- amorphous In-Ga-Zn oxide (In:Ga:Zn = 3:1:2), O atom (neighbours Zn at 1.98 Å (which has 4 O), Zn at 1.99 Å (5 O), In at 2.12 Å (6 O), In at 2.26 Å (5 O)), defect-free, quenched sample 6, 1 eV broadening, energy scale calibrated to ZnO's measured peak: r2SCAN with half a core hole (remark: such values missed their lab check; a learned potential made the glass) O K-edge absorption threshold (taken at a cross-section of 0.25 Mb) 531.77 eV, O K-edge XAS centroid (528–548 eV) 538.54 eV, oxygen K-edge absorption peak energy (1st of 3 peaks) 535.3 eV, energy position of oxygen K-edge XANES peak 2 of 3 537.1 eV, energy of the 3rd of 3 absorption maxima at the oxygen K edge 543.0 eV
- amorphous Ga2O3, O atom (of a hydroxyl; neighbours Ga at 1.88 Å (which has 4 O), Ga at 1.94 Å (5 O); H at 0.976 Å; 0.98 Å from the defect) at interstitial H (charge +1; as a hydroxyl; nearest metals Ga at 2.5 Å, Ga at 2.5 Å, Ga at 2.8 Å, Ga at 2.9 Å and Ga at 3.2 Å), 1 eV broadening, energy scale calibrated to ZnO's measured peak: r2SCAN with half a core hole (remark: such values missed their lab check; a learned potential made the glass; includes a lasting rearrangement of the glass) O K-edge absorption threshold (taken at a cross-section of 0.25 Mb) 534.55 eV, O K-edge XAS centroid (528–548 eV) 540.48 eV, oxygen K-edge absorption peak energy (1st of 3 peaks) 536.3 eV, energy position of oxygen K-edge XANES peak 2 of 3 539.1 eV, energy of the 3rd of 3 absorption maxima at the oxygen K edge 543.4 eV